gaseous Sc(NCO)3⁺ (doublet, cation of: tris(isocyanato)scandium) was studied in ωB97X-D3(BJ), where its q_Hirshfeld(Sc) equals 1.12 e, its least positive Hirshfeld charge on one isocyanato ligand equals -0.18 e, its most positive Hirshfeld charge on one isocyanato ligand equals 0.03 e, its spin population (Hirshfeld) of the scandium atom equals -0.02, its lowest Hirshfeld spin population on one isocyanato ligand equals 0.00 and its highest Hirshfeld spin population on one isocyanato ligand equals 0.51.
gaseous ScF2⁺ (singlet, cation of: scandium difluoride) was studied in ωB97X-D3(BJ), where its q_Hirshfeld(Sc) equals 1.44 e and its Hirshfeld charge q(F) per atom equals -0.22 e.
gaseous Sc(OH)3 (name: trihydroxoscandium) was studied in ωB97X-D3(BJ), where its q_Hirshfeld(Sc) equals 0.85 e and its sum of the O and H Hirshfeld charges in each hydroxo ligand equals -0.28 e.
Within ωB97X-D3(BJ), gaseous ScOBr (name: bromooxoscandium) is found to have a q_Hirshfeld(Sc) of 0.86 e, a q_Hirshfeld(O) of -0.55 e and a q_Hirshfeld(Br) of -0.32 e.